DFT results

Formula; Symmetry; Method; Computed smallest direct gap [eV]
MoWTe4; C2/m; PBE0; 2.007
KZnLaH6; P3m1; PBE0@PBE; 3.830